Q: What does DFT-LDA give for orthorhombic CdBiS₂Cl(0 0 1) surface in Pnma (6.3 Å film)?
A: The IP is 5.63 eV.

Task: estimate the DFT (PBE) result for orthorhombic TiPdAlAs(1 0 0) surface in Pmn2₁ (3.6 Å film).
Answer: IP 4.22 eV